{"formula": "amorphous InGaZnO4 of low density (5.24 g/cm³)", "case": "O atom (neighbours Ga at 1.86 Å (which has 4 O), Ga at 1.90 Å (4 O), Zn at 2.03 Å (4 O), Zn at 2.27 Å (4 O)), defect-free, quenched sample 7", "xc": "LAK ΔSCF on r2SCAN geometries", "remark": "not checked against measurements; a learned potential made the glass", "O 1s core-level binding energy shift relative to the O average in the defect-free film [eV]": 0.59}